Simulation summary

compound; space group; functional; Ni 3d orbital occupancy per atom; EF-referenced center of mass of the occupied Ni 3d partial DOS [eV]; Ru 4d orbital occupancy per atom; EF-referenced center of mass of the occupied Ru 4d partial DOS [eV]; Pd 4d orbital occupancy per atom; EF-referenced center of mass of the occupied Pd 4d partial DOS [eV]
tetragonal Ni₂RuPd; #123; r²SCAN; 8.8; -1.93; 7.2; -3.39; 9.3; -3.28